## Bi$_{2}$Co$_{2}$O$_{5}$ (I4/mmm, #139)
r2SCAN+U+rVV10 results
magnetic moment: 0.00 μB per atom